rhombohedral BaPtAl4Ge2 (barium platinum aluminum germanide) (#166) by r2SCAN => permittivity at 633 nm (ε1) 8.3, permittivity at 633 nm (ε2) 18
Sr2MgZn2 (P4/mbm) by r2SCAN => permittivity at 633 nm (ε1) -9.1, permittivity at 633 nm (ε2) 6.2
monoclinic BaBi(CO3)2 (#15) by r2SCAN => permittivity at 633 nm (ε1) 1.9, permittivity at 633 nm (ε2) 0.08
tetragonal Ca2Rh4Sn3Sb (calcium rhodium tin antimonide) (#115) by r2SCAN => permittivity at 633 nm (ε1) -7.6, permittivity at 633 nm (ε2) 11
tetragonal Co-Pd compound CoPd3 (#139) by r2SCAN => permittivity at 633 nm (ε1) -14, permittivity at 633 nm (ε2) 24
Cu2Ga2Al (Pmmn) by r2SCAN => permittivity at 633 nm (ε1) -8.1, permittivity at 633 nm (ε2) 35
monoclinic Y6GeTe5 (#12) by r²SCAN+rVV10 => permittivity at 633 nm (ε1) 4.4, permittivity at 633 nm (ε2) 3.9
tetragonal Ca-Ag-Zn compound Ca5Ag4Zn (#123) by r2SCAN => permittivity at 633 nm (ε1) -8.7, permittivity at 633 nm (ε2) 7.5
Ca2InSi (P21/m) by r2SCAN => permittivity at 633 nm (ε1) 7.8, permittivity at 633 nm (ε2) 17
rhombohedral YNi4P2 (yttrium nickel phosphide) (#166) by r2SCAN => permittivity at 633 nm (ε1) -2.2, permittivity at 633 nm (ε2) 12
tetragonal La2Pd3AlGe4 (lanthanum palladium aluminum germanide) (#115) by r2SCAN => permittivity at 633 nm (ε1) 3.5, permittivity at 633 nm (ε2) 15
Zr2TiPdN (P4/mmm) by r2SCAN => permittivity at 633 nm (ε1) 1.0, permittivity at 633 nm (ε2) 17
Sr3In9Al2 (Immm) by r2SCAN => permittivity at 633 nm (ε1) -7.9, permittivity at 633 nm (ε2) 29
monoclinic Ba-Ag-Al compound Ba3Ag4Al7 (#12) by r2SCAN => permittivity at 633 nm (ε1) -2.8, permittivity at 633 nm (ε2) 20
orthorhombic Na-Sr-Yb-Bi compound Na3Sr2YbBi3 (#38) by r²SCAN+rVV10 => permittivity at 633 nm (ε1) 16, permittivity at 633 nm (ε2) 4.3
orthorhombic LiSr2AlSi2 (lithium strontium aluminum silicide) (#72) by r2SCAN => permittivity at 633 nm (ε1) 16, permittivity at 633 nm (ε2) 14